Computed values

The Ru_Si defect in Si₂CN₄ in Aea2 (on 1 of 8 sublattice sites) was studied in DFT-LDA, where its calculated E_LUMO − E_HOMO equals 0.506 eV.